{"compound": "hydrolysis of the Si–O bond in SiF3-OHf(OH)3 (hafnium silicate cluster model) by water in aqueous solution", "system": "3 further explicit waters, in pure water, associative path", "method": "ωB97M-V/SMD//B3LYP-D4", "remark": "this method missed its lab check; includes the metal's uptake of water; the metal may hold too few waters; forms with a further bridge, which can be much lower, were left out", "Gibbs free energy of the third intermediate (adduct) relative to the separated reactants at 25 °C [kJ mol⁻¹]": -35.8, "Gibbs free energy of the fourth intermediate (adduct) relative to the separated reactants at 25 °C [kJ mol⁻¹]": -25.5, "free energy of TS5 (Si-O bond breaking) at 25 °C with respect to the separated reactants [kJ mol⁻¹]": -12.1, "free energy of the product complex with respect to the isolated reactants at 25 °C [kJ mol⁻¹]": -49.9}
{"compound": "aqueous reaction of HF2⁻ and NH4⁺ with Si(NHSiH3)2(NH2)-NHSiH3 (a model cluster for Si3N4) that breaks the Si–N bond", "system": "3 further explicit waters, etchant at 1 mol/L, its parts already together, associative path", "method": "LC-ωPBE-D3(BJ)/SMD//B3LYP-D4", "remark": "this method missed its lab check", "Gibbs free energy of the third intermediate (adduct) relative to the separated reactants at 25 °C [kJ mol⁻¹]": -1.4, "relative Gibbs energy of TS4 (Si-N bond breaking, 25 °C, separated reactants set to zero) [kJ mol⁻¹]": 11.0, "free energy of the product complex with respect to the isolated reactants at 25 °C [kJ mol⁻¹]": -38.0}
{"compound": "HF2⁻/NH4⁺-driven aqueous cleavage of the Si-N bond in the SiO_xN_y model cluster Si(OSiH3)(NH2)2-NHSiH3", "system": "3 further explicit waters, etchant at 1 mol/L, its parts already together, associative path", "method": "LC-ωPBE-D3(BJ)/SMD//B3LYP-D4", "remark": "this method missed its lab check", "Gibbs free energy of the third intermediate (adduct) relative to the separated reactants at 25 °C [kJ mol⁻¹]": -58.3, "relative Gibbs energy of TS4 (2 H transfers, 25 °C, separated reactants taken as zero) [kJ mol⁻¹]": -13.8, "Gibbs free energy of the fourth intermediate (adduct) relative to the separated reactants at 25 °C [kJ mol⁻¹]": -23.0, "free energy of TS5 (Si-N bond breaking) at 25 °C with respect to the separated reactants [kJ mol⁻¹]": 4.9, "free energy of the product complex with respect to the isolated reactants at 25 °C [kJ mol⁻¹]": -88.3}
{"compound": "aqueous cleavage of the Ge-N bond of Ge(OH)3-NHGeH3 (a cluster model of germanium oxynitride) by H2O2 (keeping its O-O bond)", "system": "3 further explicit waters, etchant at 1 mol/L, associative path", "method": "ωB97M-V/SMD//B3LYP-D4", "remark": "this method missed its lab check", "Gibbs free energy of the third intermediate (adduct) relative to the separated reactants at 25 °C [kJ mol⁻¹]": -5.1, "relative Gibbs energy of TS4 (Ge-N bond breaking, 25 °C, separated reactants set to zero) [kJ mol⁻¹]": 33.2, "free energy of the product complex with respect to the isolated reactants at 25 °C [kJ mol⁻¹]": -2.3}
{"compound": "aqueous cleavage of the Si-P bond of SiF3-PH2 (a cluster model of phosphorus-doped silicon) by HF", "system": "3 further explicit waters, etchant at 1 mol/L, associative path", "method": "r2SCAN-D4/SMD//B3LYP-D4", "remark": "this method missed its lab check", "Gibbs free energy of the third intermediate (adduct) relative to the separated reactants at 25 °C [kJ mol⁻¹]": -68.7, "Gibbs energy ΔG of the fourth TS (silicon–phosphorus bond cleavage and hydrogen transfer) relative to the separate reactants at 25 °C [kJ mol⁻¹]": -53.4, "free energy of the product complex with respect to the isolated reactants at 25 °C [kJ mol⁻¹]": -84.7}
{"compound": "cleavage of the Si–N bond of the silicon nitride cluster model Si(NH2)2(OH)-NHSiH3 by H3PO4 in aqueous solution", "system": "2 further explicit waters, etchant at 1 mol/L, associative path", "method": "ωB97M-V/SMD//B3LYP-D4", "remark": "this method missed its lab check", "Gibbs free energy of the third intermediate (adduct) relative to the separated reactants at 25 °C [kJ mol⁻¹]": -57.8, "relative Gibbs energy of TS4 (Si-N bond breaking, 25 °C, separated reactants set to zero) [kJ mol⁻¹]": -34.0, "free energy of the product complex with respect to the isolated reactants at 25 °C [kJ mol⁻¹]": -48.8}
{"compound": "H3PO4-mediated Si–N bond hydrolysis in SiF3–N(CH3)SiH3 (SiCN cluster model) in water", "system": "3 further explicit waters, etchant at 1 mol/L, associative path", "method": "PBE0-D3(BJ)/SMD//B3LYP-D4", "remark": "this method missed its lab check", "Gibbs free energy of the third intermediate (adduct) relative to the separated reactants at 25 °C [kJ mol⁻¹]": -33.6, "Gibbs energy ΔG of the fourth TS (silicon–oxygen bond cleavage and hydrogen transfer) relative to the separate reactants at 25 °C [kJ mol⁻¹]": 15.0, "Gibbs free energy of the fourth intermediate (adduct) relative to the separated reactants at 25 °C [kJ mol⁻¹]": -12.4, "free energy of the product complex with respect to the isolated reactants at 25 °C [kJ mol⁻¹]": -29.7}
{"compound": "Si-O scission by OH⁻(aq) in SiF3-OZr(OH)3 (Zr silicate cluster)", "system": "3 further explicit waters, etchant at 1 mol/L, associative path", "method": "PBE0-D3(BJ)/SMD//B3LYP-D4", "remark": "this method missed its lab check; includes the metal's uptake of water; the metal may hold too few waters; forms with a further bridge, which can be much lower, were left out", "Gibbs free energy of the third intermediate (adduct) relative to the separated reactants at 25 °C [kJ mol⁻¹]": -62.7, "relative Gibbs energy of TS4 (Si-O bond breaking, 25 °C, separated reactants set to zero) [kJ mol⁻¹]": -30.5, "free energy of the product complex with respect to the isolated reactants at 25 °C [kJ mol⁻¹]": -65.2}
{"compound": "Si–O bond cleavage in SiF3-OSiH3 (a cluster model of SiO2) by H3PO4 in aqueous solution", "system": "6 further explicit waters, etchant at 1 mol/L, associative path", "method": "PBE0-D3(BJ)/SMD//B3LYP-D4", "remark": "this method missed its lab check", "Gibbs free energy of the third intermediate (adduct) relative to the separated reactants at 25 °C [kJ mol⁻¹]": 27.6, "relative Gibbs energy of TS4 (Si-O bond breaking, 25 °C, separated reactants set to zero) [kJ mol⁻¹]": 48.0, "free energy of the product complex with respect to the isolated reactants at 25 °C [kJ mol⁻¹]": 31.0}
{"compound": "H3PO4-mediated Si–N bond scission by water at the SiF2-NH unit of the SiF2NH(SiH2NH)3 ring (silicon nitride cluster model, aqueous phase)", "system": "3 further explicit waters, etchant at 1 mol/L, associative path", "method": "ωB97M-V/SMD//B3LYP-D4", "remark": "this method missed its lab check", "Gibbs free energy of the third intermediate (adduct) relative to the separated reactants at 25 °C [kJ mol⁻¹]": 11.1, "free energy of the H-transfer transition state TS4 relative to the isolated reactants at 25 °C [kJ mol⁻¹]": 25.2, "Gibbs free energy of the fourth intermediate (adduct) relative to the separated reactants at 25 °C [kJ mol⁻¹]": -16.6, "Gibbs free energy of the fifth intermediate (adduct) relative to the separated reactants at 25 °C [kJ mol⁻¹]": -42.4, "free-energy change for forming the sixth intermediate (adduct) from the separated reactants at 25 °C [kJ mol⁻¹]": 12.0, "Gibbs free energy of TS7 relative to separated reactants (Si–O cleavage, 25 °C) [kJ mol⁻¹]": 37.9}
{"compound": "cleavage of the Si–N bond of the silicon nitride cluster model SiF3-N(SiH3)2 by HF in aqueous solution", "system": "2 further explicit waters, etchant at 1 mol/L, associative path", "method": "ωB97M-V/C-PCM//B3LYP-D4", "remark": "this method missed its lab check", "Gibbs free energy of the third intermediate (adduct) relative to the separated reactants at 25 °C [kJ mol⁻¹]": -17.5, "free energy of the product complex with respect to the isolated reactants at 25 °C [kJ mol⁻¹]": -27.1}
{"compound": "splitting of the Si–O linkage of Si(NH2)2(OH)-OSiH3 (a molecular model of silicon oxynitride) by the H2F3⁻ anion in aqueous media", "system": "3 further explicit waters, etchant at 1 mol/L, associative path", "method": "ωB97M-V/C-PCM//B3LYP-D4", "remark": "this method missed its lab check", "Gibbs free energy of the third intermediate (adduct) relative to the separated reactants at 25 °C [kJ mol⁻¹]": -77.6, "relative Gibbs energy of TS4 (Si-O bond breaking, 25 °C, separated reactants set to zero) [kJ mol⁻¹]": 15.7, "free energy of the product complex with respect to the isolated reactants at 25 °C [kJ mol⁻¹]": -47.9}
{"compound": "cleavage of the Si–N bond of the silicon nitride cluster model SiF3-NHSiH3 by HF in aqueous solution", "system": "6 further explicit waters, etchant at 1 mol/L, associative path", "method": "ωB97M-V/C-PCM//B3LYP-D4", "remark": "this method missed its lab check", "Gibbs free energy of the third intermediate (adduct) relative to the separated reactants at 25 °C [kJ mol⁻¹]": -46.7, "Gibbs energy ΔG of the fourth TS (silicon–nitrogen bond cleavage and hydrogen transfer) relative to the separate reactants at 25 °C [kJ mol⁻¹]": -1.7, "free energy of the product complex with respect to the isolated reactants at 25 °C [kJ mol⁻¹]": -53.8}
{"compound": "the aqueous oxidation of the Al-P bond of AlCl2(H2O)-PH2 (a cluster model of AlP) by H2O2", "system": "3 further explicit waters, etchant at 1 mol/L, multistep oxidation", "method": "ωB97M-V/SMD//B3LYP-D4", "remark": "this method missed its lab check; includes the metal's uptake of water; the metal may hold too few waters", "Gibbs free energy of the third intermediate (bond intact, new non-water ligand on the metal) relative to the separated reactants at 25 °C [kJ mol⁻¹]": -55.6, "free energy of the product complex with respect to the isolated reactants at 25 °C [kJ mol⁻¹]": -443.1}
{"compound": "the aqueous cleavage of the Si-O bond of SiF3-OSi(OH)3 (a cluster model of SiO2) by HF2⁻", "system": "1 further explicit water, etchant at 1 mol/L, associative path", "method": "ωB97M-V/SMD//B3LYP-D4", "remark": "this method missed its lab check; with so few waters the separated reactants lie too high, so the etchant seems too reactive", "Gibbs free energy of the third intermediate (adduct) relative to the separated reactants at 25 °C [kJ mol⁻¹]": -47.7, "relative Gibbs energy of TS4 (Si-O bond breaking, 25 °C, separated reactants set to zero) [kJ mol⁻¹]": -32.0, "free energy of the product complex with respect to the isolated reactants at 25 °C [kJ mol⁻¹]": -52.2}